Within optB88-vdW//rev-vdW-DF2, MoOCl4* dissociation to MoOCl3* + Cl* on H/Mo(321) with 10.8 H atoms/nm² (in-plane cell area 1.11 nm²) (remark: the same calculation in rev-vdW-DF2 missed its lab check on clean surfaces' barriers) is found to have an Ea,app (from the gas-phase reactant) of -4.97 eV and a difference in gas-referenced transition-state energy between the covered and clean surfaces (covered − clean) of 1.74 eV.